A chromium-for-germanium substitution in rutile GeO₂ (charge +1, spin 1/2, about D2h symmetry, nucleus: Ge with 6 O at 1.86 to 1.90 Å, 2.89 Å from the atom with the most spin, mean of 2 alike) was studied in HSE06 (remark: the isotropic part lacks core polarization), where its smallest-magnitude principal value of the ⁷³Ge hyperfine tensor equals -21.8 MHz, its ⁷³Ge principal hyperfine coupling constant of intermediate magnitude equals -21.9 MHz and its ⁷³Ge principal hyperfine coupling constant (largest in magnitude) equals -24.2 MHz.

A phosphorus-vacancy complex (P(Ge)–Va(Ge)) in Ge (at the measured lattice, charge -2, spin 1/2, about Cs symmetry, nucleus: Ge with 4 Ge at 2.45 to 2.46 Å, 4.29 Å from the atom with the most spin, mean of 2 alike) was studied in HSE06 (remark: probably depends on the cell's size; sensitive to the k-mesh; the isotropic part lacks core polarization), where its smallest-magnitude principal value of the ⁷³Ge hyperfine tensor equals -3.56 MHz, its ⁷³Ge principal hyperfine coupling constant of intermediate magnitude equals -3.68 MHz and its ⁷³Ge principal hyperfine coupling constant (largest in magnitude) equals -7.29 MHz.